Calculated properties

Calculations on an O atom (bonded to 2 In and 1 Zn at 1.94 to 2.08 Å) in InGaZnO₄ (amorphous, low density, 5.24 g/cm³) (defect-free quenched configuration #7) with r²SCAN (remark: such values missed their lab check; a learned potential made the glass) yield a ¹⁷O C_Q of 5.27 MHz and a quadrupolar asymmetry parameter ηQ of 0.45.